1. Fe4Ni in C2/m: EAM (force field) (remark: without LO-TO splitting) maximum zone-center phonon frequency (no LO-TO splitting) 370 cm⁻¹
2. Sc3InAlN5 in I4mm: PBEsol (remark: without LO-TO splitting) maximum zone-center phonon frequency (no LO-TO splitting) 764 cm⁻¹
3. Mn2Fe3 in C2/m: MEAM (force field) (remark: without LO-TO splitting) maximum zone-center phonon frequency (no LO-TO splitting) 265 cm⁻¹
4. In4AlAs2Sb3 in R3m: PBE (remark: without LO-TO splitting) maximum zone-center phonon frequency (no LO-TO splitting) 303 cm⁻¹